Computed values

crystal  space group  system  method  remark  result
4H-carborundum  -  S_Si, 4H polytype, charge 0, on the Si site with 4 C at 1.88 to 1.89 Å, atom: S with 3 C at 1.80 to 1.81 Å, part of the defect  PBEsol ΔSCF on r2SCAN geometries  such values missed their lab check, which had only other elements  S 2p BE shift referenced to the sulfur-on-carbon defect with charge +2 -0.04 eV
amorphous SiO2 with 4.1 OH/nm²  -  reaction [C4H10O2Si]H* + MoCl5 → [C4H10O2Si]MoCl4* + HCl at a full inhibitor layer of butyltrihydroxysilane (bound by Si(nBu)(OH)3 + H* → SiC4H11O2* + H2O; 2.8 per nm²), 1.45 nm² periodic slab, gas held at 10 Pa  transition-state theory on optB88-vdW//r2SCAN+rVV10  not checked against measurements; an unconfirmed saddle; one patch of a glass that a learned potential made; the separated products may be too high; the slab has a lower form; with estimated vibrations  log10 of the net rate per site in s⁻¹ at 250 °C, ignoring competing reactions 2.5; log10 of the net rate per site in s⁻¹ at 400 °C, ignoring competing reactions 1.8; log10 of the net rate per site in s⁻¹ at 550 °C, ignoring competing reactions 1.4
bare amorphous Al2O3  -  Ti atom (in Cl3Ti; bonded to 3 Cl, and to 2 O of the surface) of reacted TiCl4 (split into Cl3Ti (on Al and O) and Cl (on Al)), coverage 0.90 per nm²  HSE06 ΔSCF on r2SCAN+rVV10 geometries  its lab check passed, but had no case like this; one small patch, and a learned potential made the glass; its calibration, in a metal, may not carry over; other products may be lower; less sure, as electrons probably drifted into a level that the hole pulls down; less sure for a transition metal in a compound  Ti 2p3/2 core-level binding energy (CLBE, from the surface's pre-adsorption vacuum level, aligned to one measured peak) 464.33 eV
amorphous In-Ga-Zn oxide (In:Ga:Zn = 2:2:1)  -  O atom (bonded to 2 In, 1 Ga and 1 Zn at 1.89 to 2.30 Å), defect-free, quenched sample 5  DFT-r2SCAN  such values missed their lab check; a learned potential made the glass; the sign means little, as η is near 1  C_Q (e²qQ/h) of ¹⁷O 2.35 MHz; quadrupolar asymmetry 0.91
hcp zinc metal  -  -  RPBE  not checked against measurements  ρλ along the a axis at constant λ 9.94 ×10⁻¹⁶ Ω m²; (ρ₀λ)_c, constant mean free path 9.02 ×10⁻¹⁶ Ω m²; directionally averaged resistivity–mean free path product, constant-λ approximation 9.61 ×10⁻¹⁶ Ω m²
polar dissociation of an isolated TiFCl3 molecule to TiFCl2⁺ and Cl⁻ by electron impact  -  -  ωB97M-V//ωB97X-D3(BJ)  not checked against measurements  thermochemical reaction threshold ΔE(0 K) 9.38 eV
a single Hf adatom on Mo(110)  -  -  DFT-PBEsol  the same calculation in r2SCAN+rVV10 missed its lab check on barriers  lowest hopping diffusion barrier 0.356 eV
gas-phase abstraction Cu(iPr-amd) + Cl → Cu(CH3CH(CH2)NC(CH3)NCH(CH3)CH3) + HCl  -  iPr-amd: N,N'-diisopropylacetamidinate  ωB97X-D3(BJ)  -  Hirshfeld charge q(Cu) in the first product 0.43 e; Cl–H internuclear separation for the new bond in the second-listed product 1.28 Å; MBO(Cl–H) for the new bond in the second product 0.99; Cl Hirshfeld charge (product 2) -0.13 e
amorphous InGaZnO_x (In/Ga/Zn molar ratio 3/1/1)  -  O atom (bonded to 4 In; 3.67 Å from the defect) at an O vacancy (charge 0; the missing O was bonded to 2 In and 2 Zn; nearest metals In at 1.8 Å, Zn at 2.0 Å, Zn at 2.1 Å, In at 2.4 Å and Zn at 3.2 Å)  LAK on r2SCAN geometries  such values missed their lab check; a learned potential made the glass  C_Q (e²qQ/h) of ¹⁷O -1.52 MHz
a-InGaZnO4 model prepared by cooling at 3 K/ps  -  O atom (bonded to 1 In, 1 Ga and 1 Zn; 3.12 Å from the defect) at an O vacancy (charge +2; the missing O was bonded to 3 Ga; nearest metals Ga at 1.7 Å, Ga at 2.1 Å, Ga at 2.7 Å, Ga at 2.7 Å and In at 3.3 Å)  HSE06 on r2SCAN geometries  such values missed their lab check; a learned potential made the glass; includes a lasting rearrangement of the glass  C_Q (e²qQ/h) of ¹⁷O 5.60 MHz
N2TaTi  I4_1/amd, no. 141  Li_Ti, alloy with an ordered atomic arrangement  PBEsol on r2SCAN geometries  not checked against measurements  dissolution energy of Li with elemental bulk Li and Ti as reference states 0.68 eV
hydrogenated amorphous carbon (a-C:H) with 36% H (modelled as C96H54)  -  one HCl molecule  transition-state theory on PBE0-D3(BJ) on r2SCAN+rVV10 geometries  not checked against measurements; the glass is a bond-switching model; may hold only below about 10^4 Pa; for the intact gas, which may also react with the glass; uncertain by an order of magnitude or more; a real film may be far more permeable; in some cells a lower path may be missing  log₁₀[P/(mol m⁻¹ s⁻¹ Pa⁻¹)] for the dilute gas at 25 °C, 5-cell median -52.5
the reaction CH3CH(CH3)NC(CH3)N* → CH3CH(CH2)NC(CH3)N* + H* on Al/Co-terminated CoAl(110)  -  -  rev-vdW-DF2  not checked against measurements  reaction energy at infinite separation of the adsorbed species -0.48 eV
reaction TaH2Cl3(g) → TaH2Cl2(g) + Cl(g)  -  -  B2GP-PLYP-D3(BJ)//ωB97X-D3(BJ)  not checked against measurements  dissociation energy at 0 K 4.23 eV
clean Cu(111) surface  -  reaction [C4H9S]* + HfCp2Cl2 → Cl* + [C4H9S]Hf(C5H5)2Cl (HfCp2Cl2 = dichlorobis(cyclopentadienyl)hafnium) at a full inhibitor layer of butanethiol (bound by BuSH → C4H9S* + ½ H2; 6.1 per nm²), less one molecule per cell,, 1.48 nm² periodic slab, gas held at 10 Pa  transition-state theory on rev-vdW-DF2//r2SCAN+rVV10  not checked against measurements; an inhibitor lifts off the surface, over an unknown barrier; from a constrained structure, not a true saddle; the final products' energy is unknown; with estimated vibrations  log10 of the net rate per site in s⁻¹ at 150 °C, ignoring competing reactions -35.7; log10 of the net rate per site in s⁻¹ at 250 °C, ignoring competing reactions -29.1; log10 of the net rate per site in s⁻¹ at 350 °C, ignoring competing reactions -24.6
pair of neutral Ag and Ba atoms in vacuum  -  lowest electronic state found, relative to the separated-atom limit  scalar-relativistic CCSD(T)  not checked against measurements  interatomic potential at 1 Å 287.3 eV; interatomic potential at 1.1 Å 181.3 eV; interatomic potential at 1.2 Å 116.1 eV; interatomic potential at 1.3 Å 75.59 eV; interatomic potential at 1.4 Å 49.84 eV; interatomic potential at 1.5 Å 33.14 eV
reaction of the HF2⁻ anion with GeH(SiH3)F–SiH3 (model compound for SiGe) that cleaves the Ge–Si linkage in water  -  3 extra explicit H2O, [etchant] = 1 M, associative pathway  ωB97M-V/SMD//B3LYP-D4  this method missed its lab check  G_rel of the reactant complex (RC) at 25 °C, with the infinitely separated reactants set to zero 20.9 kJ mol⁻¹; Gibbs free energy change at 25 °C from the separated reactants to transition state 1 (Ge-F bond-forming step) 36.9 kJ mol⁻¹; ΔG of the first intermediate (adduct) vs. separated reactants at 25 °C 14.6 kJ mol⁻¹; G_rel of intermediate 2 after bond scission and attachment of a new group to the center (25 °C, reference: separated reactants) 135.6 kJ mol⁻¹; Gibbs free energy at 25 °C of the 3rd activated complex (Ge-F bond making plus 2 hydrogen transfers) minus that of the isolated reactants 140.9 kJ mol⁻¹; ΔG(separated reactants → product complex) at 25 °C -21.2 kJ mol⁻¹
Mg-doped monoclinic Hf0.5Zr0.5O2 (P21/c) with Mg on 3.12% of cation sites and charge-compensating vacancies on 1.56% of O sites  -  polar-phase (001) in-plane lattice, ε_∥ = 0%, this phase in its lowest-energy epitaxial orientation, single quasirandom Zr16Hf15MgO63 supercell  DFT (LDA)  not checked against measurements  mean static k value at fixed strain 18.1; out-of-plane static dielectric constant (constant strain, long axis parallel to the film normal, twofold axis perpendicular to it) 15.2; average high-frequency dielectric constant ε_∞ 5.09; ε_min^S (static, smallest principal value) 14.9; intermediate principal static κ at fixed strain 19.2; largest principal static relative permittivity ε^S 20.2
RuH2(PF3)4/SiH3Cl process 2 RuH2(PF3)4 (gas) + 6 SiH3Cl (gas) -> Ru2Si3 (solid) + 8 PF3 (gas) + 3 SiCl2 (gas) + 11 H2 (gas)  -  -  ωB97M(2) with measured sublimation enthalpies and rev-vdW-DF2's formation energy of the solid  the same calculation in ωB97M-V missed its lab check  reaction enthalpy at 298 K 5.93 eV
Σ27 (552)[1-10] symmetric tilt grain boundary in fcc Rh  -  -  DFT-r2SCAN  not checked against measurements  work of decohesion to relaxed, pristine free surfaces 3.77 J m-2; work of separation of the perfect crystal along the grain boundary planes 5.12 J m-2
gas-phase reaction B(nBu)Cl2 → BHCl2 + C4H8  -  C4H8: 1-butene  transition-state theory on CCSD(T)//PBE0-D3(BJ)  not checked against measurements  log10 of the high-pressure-limit rate constant in s⁻¹ at 200 °C -5.0; log10 of the high-pressure-limit rate constant in s⁻¹ at 300 °C -1.9; log10 of the high-pressure-limit rate constant in s⁻¹ at 400 °C 0.3
N2O on O-terminated TiN(111), with a full O layer occupying the next N layer's sites  -  coverage 1.08 × 10¹⁴ cm⁻², molecular state  vdW-DF2  not checked against measurements; an idealized termination; at best metastable, as a reacted form is lower in r2SCAN+rVV10  E_ad (negative values indicate attraction to the surface) -0.19 eV
a shorted capacitor of tetragonal (P4mm) BaTiO3 (001) between Au(001) electrodes  -  17 cation planes thick, ending in BaO, fcc Au strained to fit the film, abrupt single-domain model, planes counted from the interface that the polarization points away from  r2SCAN+rVV10  not checked against measurements  avg. cation Bader charge, cation plane no. 1 1.52 e; avg. cation Bader charge, cation plane no. 2 2.30 e; avg. cation Bader charge, cation plane no. 3 1.56 e; avg. cation Bader charge, cation plane no. 4 2.30 e; avg. cation Bader charge, cation plane no. 5 1.56 e; avg. cation Bader charge, cation plane no. 6 2.30 e
amorphous In-Zn mixed oxide with a molar In-to-Zn ratio of 5:1  -  In atom (with a share of the trapped electrons; neighbours O at 2.13, 2.23 and 2.39 Å; nearest metal In at 2.99 Å; 3.69 Å from the defect) at interstitial H (charge -1; as a hydroxyl; nearest metals Zn at 2.1 Å, In at 2.5 Å, In at 2.5 Å, In at 2.6 Å and In at 3.2 Å)  HSE06 ΔSCF on r2SCAN geometries  not checked against measurements; a learned potential made the glass; it may ionize in a larger cell; metals trap two of the electrons, and in HSE06 such forms are almost never as stable as charge +1; without the cell's charged background, about 0.2 eV higher per unit of positive charge  In 3d chemical shift in binding energy, referenced to the average of all In sites in the defect-free film -0.19 eV